We ran DD-PBE0 on HSE06 geometries on a Cr-on-Ga substitution (Cr_Ga) in GaN (charge 0, spin 3/2, about C1 symmetry, nucleus: Ga with 4 N at 1.92 to 1.95 Å, 3.23 Å from the atom with the most spin) and found that its ⁶⁹Ga quadrupole coupling constant is 3.15 MHz and its N↑ − N↓ in the atom's Voronoi cell is 0.015 electrons.